Calculated properties

Crystal	Symmetry	Case	Theory	Remark	E_form [eV per atom]	expt.
WSiC2	P3m1	-	PBEsol	-	0.23	-
Cd2MgTe4Zn	#8	-	TPSS	doubtful: it includes the strain energy of another functional's geometry	-0.53	-
kieserite-type MgH2SeO5	C2/c	-	PBEsol	-	-1.39	MgH2SeO5 (phase not stated): formation enthalpy = -1298.2 kJ/mol (powder, 298.15 K, solution calorimetry)
Ge2S5SbSc	#156	-	r2SCAN+rVV10	-	-0.80	-
ordered In0.5Ga0.5N	#156	-	PW91	-	-0.11	-
P2ScY	#123	-	PW91	-	-1.59	-
Hf2CO2	I4/mmm	-	MACE-MPA-0 (machine-learned potential)	doubtful: it includes the strain energy of another functional's geometry	-1.36	-
NbS2Te2W	#187	-	PBE	doubtful: it includes the strain energy of another functional's geometry	-0.52	-
CdHgSSe	#156	-	LDA	-	-0.38	-
CdIn4O8Zn	#216	-	MACE-MPA-0 (machine-learned potential)	-	-1.63	-
Cd2HgSe4Zn	#156	-	r2SCAN+rVV10	doubtful: it includes the strain energy of another functional's geometry	-0.59	-
O4Sn3Sr	-	sheet	SevenNet-0 (machine-learned potential)	-	-1.62	-
As4CHf4	#139	-	PET-OMat-S (machine-learned potential)	-	-0.37	-
Y5Ni15B4	P4/mmm	-	PBE	-	-0.41	-
PtSiV	#216	-	rSCAN	-	-0.54	-
Co3LaB	Pm-3m	-	LDA	-	-0.24	-
In4PbTe3	#140	-	rSCAN	doubtful: it includes the strain energy of another functional's geometry	-0.27	-
Mg5ZnSe6	Cmmm	-	r2SCAN	doubtful: it includes the strain energy of another functional's geometry	-1.30	-
Ti4AlN3	P63/mmc	-	LAK	doubtful: it includes the strain energy of another functional's geometry	-1.55	-
Hf6VSiC4	P-6m2	-	rSCAN	doubtful: it includes the strain energy of another functional's geometry	-0.84	-
LiMgSn	#216	-	PBE	-	-0.11	-
Se4TaV	#187	-	PBEsol	doubtful: it includes the strain energy of another functional's geometry	-0.75	-
Gd4GeSb7	#1	-	PBE+U	-	-0.70	-
GeSc2Se2Te2	#119	-	LDA	-	-1.04	-
Cd3CuO6Sn2	#99	-	r2SCAN	doubtful: it includes the strain energy of another functional's geometry	-0.89	-
Co2Cr2Na3O8	#59	-	PBE+U	-	-1.87	-
Sn2PbSeTe2	P-3m1	-	PBE	-	-0.37	-
ordered ZnS0.8Te0.2	#166	-	LDA	-	-0.55	-
SrPbSn2O6	I-42m	-	PBE	-	-1.80	-
Bi5S6Sb	#156	-	PET-OMAD-S (machine-learned potential)	doubtful: it includes the strain energy of another functional's geometry	-0.28	-
Ba2O6PbSn	#123	-	r2SCAN	doubtful: it includes the strain energy of another functional's geometry	-2.21	-
Al2HfN7Ti4	#160	-	r2SCAN	doubtful: it includes the strain energy of another functional's geometry	-1.73	-